Compound; Space group; System; Theory; Remark; Result
amorphous In-Ga-Zn-O (In:Ga:Zn = 2:3:1); -; "In atom (bonded to 6 O; to 5 O without the defect; 3.51 Å from the defect) at an O vacancy holding two H (charge +2; as one H on metal and a hydroxyl; the missing O was bonded to 2 In, 1 Ga and 1 Zn; nearest metals Ga at 1.8 Å, In at 2.2 Å, Zn at 2.5 Å, In at 2.5 Å and In at 3.6 Å)"; HSE06 on r²SCAN geometries; "such values missed their lab check, which had only other elements; a learned potential made the glass"; QCC C_Q for In-115 391 MHz
gas-phase reaction [AlH2Cl]2 → 2 AlH2Cl; -; -; CCSD(T)//PBE0-D3(BJ); not checked against measurements; enthalpy of dissociation at 298 K 125.1 kJ/mol
thermal ALD of Ru on Ru(0001) from Ru(cymene)(tmm), then HCOOH; -; doses: 10 Pa for 2 s then 100 Pa for 10 s, with 5 s purges, cymene: p-cymene, tmm: trimethylenemethane; a mean-field microkinetic model on r²SCAN+rVV10//rev-vdW-DF2 (worse than guessing on published processes); "this model missed its lab check; the model has no sink for the precursor's carbon, so any that stays limits growth; no growth of Ru, with solid C favoured; that may be false, as this functional puts deposition too far uphill; not yet steady"; net Ru atom uptake per ALD cycle at 100 °C 0.0063 atoms/nm²
amorphous oxide of In and Zn in the atomic ratio 1:3; -; O atom (bonded to 2 In and 2 Zn at 1.99 to 2.46 Å), defect-free, quenched sample 2; LAK on r²SCAN geometries; "such values missed their lab check; a learned potential made the glass"; ¹⁷O quadrupolar coupling constant C_Q 1.62 MHz
bare Pt(111) as against amorphous HfO2 with 6.7 × 10¹⁴ OH/cm²; -; "initial uptake of MoO2Cl2 after the inhibitor (dimethylamino)trimethylsilane (100 Pa; a layer with a one-molecule gap in each cell wherever it stays), precursor at 10 Pa"; transition-state theory on r²SCAN+rVV10 (no better than guessing on published processes); "this method missed its lab check on sticking probabilities; first steps on ideal surfaces, not a film's selectivity; one patch of a glass that a learned potential made; this approach missed its lab check on selectivity; uptake on Pt(111) may be too high"; log10 of the Pt(111)/HfO2 uptake rate ratio at 250 °C 0.0
the fcc Cu(111) / 2 atomic planes of hcp Ti(0001) / fcc Cu(111) junction; -; listed from the bottom up, matched at 4:3:4 surface cells, strained by up to 0.4%, each crystal's close-packed rows turned from the last one's by 30° then 30°, the two leads twinned; GGA-PBEsol; "the same calculation in r2SCAN missed its lab check; an idealized interface; a lower structure may exist"; adhesion energy between the titanium layer and the upper copper 3.60 J/m^2
a shorted capacitor of polar (Pca21) HfO2 (001) between Mo(110) electrodes; -; 4 cation planes thick, bcc Mo strained to fit the film, abrupt single-domain model, polarization counted from cubic fluorite, planes counted from the interface that the polarization points away from; r²SCAN+rVV10; not checked against measurements; "local cation–anion polar displacement normal to the interface at cation plane 2 0.30 Å; local cation–anion polar displacement normal to the interface at cation plane 3 0.32 Å"
aqueous conversion of [MoF4(H2O)2] (octahedral, triplet) to [MoF4(H2O)3] (capped octahedral, triplet); -; balanced by liquid water; PBE0-D3(BJ)/SMD//B3LYP-D4 with no outer waters; "not checked against measurements; a structure keeps a stray imaginary mode"; ΔG⦵ at 25 °C 25.8 kJ/mol
the gas-phase dissociative electron attachment e⁻ + AlF3(OMe2) → AlF3⁻ + Me2O; -; -; PBE0-D3(BJ)//ωB97X-D3(BJ); not checked against measurements; thermochemical reaction threshold ΔE(0 K) 0.41 eV
CuO(acac)* → Cu(acac)* + O* on the Cu(111) surface; -; acac: acetylacetonate; harmonic transition-state theory on optB88-vdW//rev-vdW-DF2; "the same calculation in rev-vdW-DF2 missed its lab check on barriers; the saddle has no imaginary mode on a rigid slab"; "log10 of the forward rate constant in s⁻¹ at 200 °C 8.5; log10 of the forward rate constant in s⁻¹ at 300 °C 9.3; log10 of the forward rate constant in s⁻¹ at 400 °C 9.9; log10 kb (s⁻¹ per site, unit coverages) at 300 °C 10.9"
orthorhombic (Pca2_1) Hf0.5Zr0.5O2(001) ferroelectric capacitor with W(110) electrodes at zero bias; -; 6 cation planes thick, ordered alloy, bcc W strained to fit the film, abrupt single-domain model, polarization counted from cubic fluorite; RPBE on r²SCAN+rVV10 geometries; "the same calculation in r2SCAN+rVV10 missed its lab check; the film is so thin that its interfaces distort its middle; includes any change in the interface's bonding"; electron barrier with polarization pointing away from the electrode minus that with it pointing toward the electrode -0.23 eV
the gas-phase ligand exchange MoF6 + TiCl4 → MoClF5 + TiCl3F; -; -; r²SCAN-D4//ωB97X-D3(BJ); not checked against measurements; relative enthalpy ΔH of the singlet TS in step 2 of 2 at 298 K (separated reactants as zero) 41.1 kJ/mol
amorphous Ga-Zn oxide (Ga:Zn = 2:1); -; "Ga atom (bonded to 4 O; 3.82 Å from the defect) at interstitial H (charge -1; as a hydroxyl; nearest metals Ga at 2.4 Å, Zn at 2.4 Å, Ga at 2.7 Å, Ga at 2.9 Å and Ga at 2.9 Å)"; r²SCAN; "such values missed their lab check; a learned potential made the glass; metals trap two of the electrons, and in HSE06 such forms are almost never as stable as charge +1; includes a lasting rearrangement of the glass"; "NQCC C_Q for Ga-71 15.9 MHz; asymmetry parameter of the nuclear quadrupole interaction 0.30"
PdZrSb; #62; r2SCAN structure, axes b < a < c; PBEsol + Boltzmann transport with a constant mean free path; the same calculation in r2SCAN missed its lab check; "single-band carrier concentration at 295 K from the absolute value of the mean RH 0.920 ×10²² cm⁻³; Hall mobility per nm of mean free path at 295 K 2.45 cm2/V·s"
rearranged form of hydroxylated hexagonal La2O3(0001), with OH, after replacing 2.5 OH per nm² by F; -; removal of one surface atom as LaF3(g), 1.20 nm² cell; HSE06//r²SCAN+rVV10; "not checked against measurements; an upper bound"; ΔE_removal at the most favorable site found, with any ligands drawn from the surface 5.18 eV
sinoite (disilicon dinitride oxide); -; v_N center, net spin 1 μB at charge 0 and 0 μB at charge -1; DD-r²SCAN + one-dimensional multiphonon theory with HSE06 coupling; "the same atoms are lower as another defect; such values missed their lab check badly, and real capture can be far faster"; electron-capture cross section of the 0 charge state at 300 K, direct multiphonon process 1.3e-21 cm²
amorphous InGaZnO4 with a surface OH concentration of 6.9 per nm²; -; reaction O-H* + HfCl4 → O-HfCl3* + HCl (first ligand exchange), 1.16 nm² cell; ωB97M-V//r²SCAN+rVV10; "r2SCAN+rVV10 missed its lab check on barriers; a more strongly bound state lies off this path; one patch of a glass that a learned potential made"; "surface reaction barrier from the adsorbed reactant, E_act 1.37 eV; ΔE‡_overall, largest rise from any state to a subsequent one, desorption step included 1.39 eV"
amorphous In-Ga-Zn-O (In:Ga:Zn = 1:3:2); -; "O atom (bonded to 2 In and 2 Ga; 2.42 Å from the defect) at an O vacancy holding two H (charge 0; as two H on metals; the missing O was bonded to 1 In, 1 Ga and 2 Zn; nearest metals Zn at 1.7 Å, Ga at 1.9 Å, Zn at 2.3 Å, In at 2.4 Å and Zn at 3.5 Å)"; r²SCAN; "not checked against measurements; a learned potential made the glass; with the core hole its sign may differ"; "O 1s binding energy shift in the initial-state approximation, relative to the O mean in the pristine film 0.51 eV; initial-state chemical shift of the O 1s XPS binding energy from the same atom's defect-free value 0.11 eV"
t-ZrO2 (001) slab in vacuum (P42/nmc, 4 cation layers); -; indexed on a 3.6 × 3.6 × 5.2 Å cell, with 2 H2O taken up on each face per 26 Å² cell; one-shot HSE06 on r²SCAN+rVV10 orbitals and geometries; "not checked against measurements; the film left that phase as it relaxed, and what it became depends on the search; sensitive to the arrangement of H; the k-mesh can miss a band edge"; "ionisation energy I (mean of top and bottom faces) 6.67 eV; average electron affinity (EA) of the top and bottom surfaces 0.82 eV; calculated electronic band gap (counting any surface states) 5.84 eV"
otherwise clean Si(001)-2×1; -; reaction H* + H* → H2(g) (recombinative desorption) at facing atoms of two dimer rows (Si-H and Si-H), 2.36 nm² cell; rev-vdW-DF2//r²SCAN+rVV10; "r2SCAN+rVV10 missed its lab check on barriers; a bare dimer is flat rather than buckled in some state; a spin crossing wasn't calculated; a state with two lone dangling bonds may have a lower, spin-polarized form; its electronic state is in doubt"; "Ea 2.27 eV; reverse reaction barrier relative to the adsorbed product state 0.37 eV"
Pmn21-HfO2 (polar orthorhombic) as a freestanding (110) slab 2 cation layers thick; -; indexed on a 3.4 × 5.1 × 3.8 Å cell, bare; r²SCAN+rVV10; "not checked against measurements; the k-mesh can miss a band edge"; χ (bulk CBM, two-surface average) 2.94 eV
zincblende Ge0.5Si0.5; #216; C_Si center, ordered model, neutral, 1e20 defects/cm³; HSE06 (partly with r²SCAN force constants) + T-matrix and Boltzmann transport; "the same calculation in r2SCAN missed its lab check; the real, disordered material conducts heat much less well"; "decrease in the lattice contribution to the thermal conductivity at 300 K 30 %; increase in thermal resistivity at 300 K 3.2 m K/kW"
gaseous Sb(SiMe3)2⁺; -; singlet, cation of: bis(trimethylsilyl)antimony; B2GP-PLYP-D3(BJ)//ωB97X-D3(BJ); a ground state's spin is unsure; singlet-to-triplet electronic energy change -0.02 eV
reaction CH2C(CH)N* + O* → CHC(CH)N* + OH* on the Mo(111) surface; -; -; rev-vdW-DF2; this method missed its lab check; ETS − EIS, with the reactants adsorbed separately as the initial state 1.55 eV
Pca2₁ HfO2 with 6.25% V on cation sites and 3.12% N on anion sites; -; stress-free, one quasi-random Hf30V2O62N2 cell, uniform polarization reversal through the tetragonal structure; r²SCAN+rVV10; not checked against measurements; "ferroelectric switching energy barrier 75.6 meV per formula unit; energy difference between the reversed and initial states at fixed dopant positions 9.8 meV per formula unit; spontaneous polarisation along c, taken as half the switched charge 49.9 μC/cm²"
near-interface oxygen vacancy in a-HfO2/a-In3GaZn2O8; -; 2.0 Å into the amorphous In3GaZn2O8 from interface 2, total charge +2, reaction: H in the O vacancy + H on a nearby anion → the vacancy + H2; r²SCAN; "one path at one site in one model; only H's modes are counted, with one too many at the saddle; not checked against measurements"; "zero-point energy of the transition state minus that of the reactant state, with hydrogen -0.086 eV; ZPE correction to the forward barrier (D) -0.061 eV; zero-point correction to the reverse barrier with hydrogen 0.004 eV; ZPE(transition state) − ZPE(final state) for deuterium 0.003 eV; ΔE_ZPE (reaction, H) -0.089 eV; zero-point vibrational energy (ZPVE) correction to the energy of reaction, deuterium case -0.063 eV"
the gas-phase reaction Zr(MeCp)2Me(OMe) + H2O → Zr(MeCp)2Me(OH) + MeOH; -; -; transition-state theory on r²SCAN-D4//PBE0-D3(BJ); "not checked against measurements; the saddle lies below the separated products; the barrier from the reactants' complex may be much higher"; "log10 of the pseudo-first-order rate coefficient (s⁻¹) at 200 °C under 100 Pa of the co-reactant 0.6; log10 of the pseudo-first-order rate coefficient (s⁻¹) at 300 °C under 100 Pa of the co-reactant 0.7; log10 of the pseudo-first-order rate coefficient (s⁻¹) at 400 °C under 100 Pa of the co-reactant 0.8"
bare WC(0001), ending in W; -; reaction MoCl5 → MoCl4* + Cl*, 0.88 nm² cell; r²SCAN+rVV10; not checked against measurements; ΔE_rxn (separated reactants → adsorbed products, surface annealed) -6.71 eV
wurtzite AlN with Y on 8.33% of the cation sites; -; (0001) film at +1% biaxial strain, one quasi-random Al44Y4N48 cell; r²SCAN; the same calculation in HSE06 missed its lab check; calculated electronic band gap (counting any defect levels) 4.13 eV
gas-phase dissociative ionization e⁻ + MoO2Cl2(py) → MoO2Cl(py) + Cl⁺ + 2 e⁻; -; py: pyridine; PBE0-D3(BJ)//ωB97X-D3(BJ); not checked against measurements; thermochemical reaction threshold ΔE(0 K) 16.22 eV
CaTiO3 (perovskite, 8 f.u.) with 1 Sc-for-Ti and 1 Nb-for-Ti substitutions; -; lowest arrangement found, stress-free, space group P1, pseudocubic axes a ≤ b ≤ c; GGA-PBEsol; "not checked against measurements; includes local shifts around the defects"; "avg. Ti polar shift ∥ a 0.015 Å; average polar displacement of Ti along b 0.003 Å; average c-axis polar displacement of titanium atoms 0.062 Å"
an extra Al atom in amorphous Ta50Si20N30; -; relaxed from the largest voids, mean over sites; r²SCAN; "this method missed its lab check; a learned potential made the glass; other atoms move most in some hops; single hops understate the barrier to diffusion"; "lowest single-hop migration barrier 1.63 eV; solution energy at the saddle point of the lowest-barrier hop, relative to bulk Al 2.20 eV"